Calculated properties

DFT-r2SCAN run on cubic Laves phase LaPt2 finished: G-modulus = 65 GPa, Young's modulus E = 170 GPa
r²SCAN+U run on orthorhombic Sr7Cu24CdO32 [Cmmm] finished: G-modulus = 43 GPa, Young's modulus E = 112 GPa
r²SCAN+U+rVV10 run on Cu14MgO16 [P-1] finished: G-modulus = 43 GPa, Young's modulus E = 116 GPa
r²SCAN+U run on calcite-type CrBO3 finished: G-modulus = 125 GPa, Young's modulus E = 315 GPa